Simulation summary

| Compound | Symmetry | Case | Functional | Result |
|---|---|---|---|---|
| monoclinic HfO2 | #14 | Ti–F defect pair (TiHf–FO), charge -1, spin 1, on the O site with 3 Hf at a mean 2.08 Å, about C1 symmetry, nucleus: O with 2 Hf at 1.98 to 2.06 Å and 1 Ti at 2.13 Å, 2.13 Å from the atom with the most spin | hybrid DFT (HSE06) | isotropic hyperfine parameter a for ¹⁷O 1.69 MHz; anisotropic ¹⁷O hyperfine coupling constant b (A∥ = a + 2b) -0.56 MHz; ∫(ρ↑ − ρ↓) dV over the atom's Voronoi cell 0.021 electrons; s-orbital spin population in the atom's PAW sphere -0.001 electrons; N_p↑ − N_p↓ in the atom's PAW sphere -0.004 electrons |
| α-Al2O3 | #167 | La–Hf defect pair (LaAl–HfAl), charge 0, spin 1/2, about C3 symmetry, nucleus: O with 2 Al at 1.83 to 1.84 Å, 1 Hf at 2.11 Å and 1 La at 2.48 Å, 2.11 Å from the atom with the most spin, mean of 3 alike | DD-PBE0 on HSE06 geometries | isotropic hyperfine parameter a for ¹⁷O -2.16 MHz; anisotropic ¹⁷O hyperfine coupling constant b (A∥ = a + 2b) -3.69 MHz; ¹⁷O NQCC -3.58 MHz; ∫(ρ↑ − ρ↓) dV over the atom's Voronoi cell 0.050 electrons |